Simulation summary

[transition-state theory on r²SCAN+rVV10] clean W(110) surface, tetrakis(dimethylamido)hafnium adsorbed on a full inhibitor layer of benzoic acid (bound by PhCOOH → C7H5O2* + ½ H2; 2.0 per nm²), 1.48 nm² cell, gas at 10 Pa (remark: not checked against measurements; with estimated vibrations): log10 of the equilibrium fractional coverage by the intact molecule, ignoring reactions (250 °C) = -7.4
[transition-state theory on r²SCAN+rVV10] a-HfO2 (6.7 OH/nm²), bis(tert-butylimido)bis(dimethylamido)molybdenum adsorbed, 2.39 nm² cell (remark: not checked against measurements; one patch of a glass that a learned potential made): Arrhenius activation energy of molecular desorption (250 °C) = 1.57 eV, log10 of the prefactor of molecular desorption in s⁻¹ (250 °C) = 23.5, log10 of the rate constant of molecular desorption in s⁻¹ (150 °C) = 4.8, log10 of the rate constant of molecular desorption in s⁻¹ (250 °C) = 8.4, log10 of the rate constant of molecular desorption in s⁻¹ (350 °C) = 10.8, log10 of the rate constant of molecular desorption in s⁻¹ (450 °C) = 12.5
[transition-state theory on rev-vdW-DF2//r²SCAN+rVV10] TiN(111) slab with NH groups filling all the positions that would continue the N sublattice, reaction N-H* + MoOCl4 → N-MoOCl3* + HCl, 0.93 nm² cell, gas at 10 Pa (remark: this method missed its lab check on sticking probabilities; crowded by its periodic images; its electronic state is in doubt; the adsorbed molecule is an ion; the path was followed in a higher electronic state; the saddle may be that of another motion): log10 of the net rate per site in s⁻¹, ignoring competing reactions (150 °C) = -11.1, log10 of the net rate per site in s⁻¹, ignoring competing reactions (250 °C) = -6.3, log10 of the net rate per site in s⁻¹, ignoring competing reactions (350 °C) = -3.0, log10 of the net rate per site in s⁻¹, ignoring competing reactions (450 °C) = -0.6
[ωB97M-V//r²SCAN+rVV10] a-SiO2 (4.1 OH/nm²), reaction O-H* + Cu(hfac)2 → O-Cu(hfac)* + Hhfac (Cu(hfac)2 = bis(hexafluoroacetylacetonato)copper), 2.90 nm² cell (remark: r2SCAN+rVV10 missed its lab check on barriers; one patch of a glass that a learned potential made; the slab has a lower form): activation barrier (from the adsorbed state) = 1.07 eV, transition-state energy (relative to the separated reactants) = -0.37 eV
[transition-state theory on r²SCAN+rVV10] clean Cu(111) surface, reaction CoCp(CO)2 → Co(C5H5)(CO)* + CO* (CoCp(CO)2 = dicarbonyl(cyclopentadienyl)cobalt) at a full inhibitor layer of acetylacetone (enol) (bound by Hacac → C5H7O2* + ½ H2; 2.7 per nm²), less one molecule per cell,, 1.48 nm² cell, gas at 10 Pa (remark: not checked against measurements; an unconfirmed saddle; the inhibitors move aside, over an unknown barrier; with estimated vibrations): Arrhenius activation energy of the reaction from the adsorbed state (250 °C) = 0.27 eV, log10 of the prefactor of the reaction from the adsorbed state in s⁻¹ (250 °C) = 13.1, log10 of the rate constant of the reaction from the adsorbed state in s⁻¹ (250 °C) = 10.4, log10 of the reverse rate constant in s⁻¹ (250 °C) = 8.4, log10 of the forward rate per site in s⁻¹, ignoring the reverse reaction (250 °C) = 4.2
[transition-state theory on rev-vdW-DF2//r²SCAN+rVV10] clean Ru(0001) surface, reaction Hf(NMe2)4 → C8H23HfN4* + H* (by C-H scission; Hf(NMe2)4 = tetrakis(dimethylamido)hafnium) at a full inhibitor layer of CF3C2H4SH (bound by CF3C2H4SH → C3H4SF3* + ½ H2; 5.7 per nm²), 1.57 nm² cell, gas at 10 Pa (remark: not checked against measurements; a surface atom is drawn up, over an unknown barrier; from a constrained structure, not a true saddle; with estimated vibrations): Arrhenius activation energy of the reaction from the adsorbed state (250 °C) = 5.63 eV, log10 of the rate constant of the reaction from the adsorbed state in s⁻¹ (250 °C) = -45.6, log10 of the reaction probability per collision (250 °C) = -61.5